compound  space group  theory  remark  enthalpy of mixing ΔH_mix from the Fm3̄m end members Pb₂TiSnO₆ and Sr₂TiSnO₆ [meV per atom]
O₆PbSnSrTi  F4̄3m  revPBE  doubtful: the cell and its end members may not have kept one structure  -1.136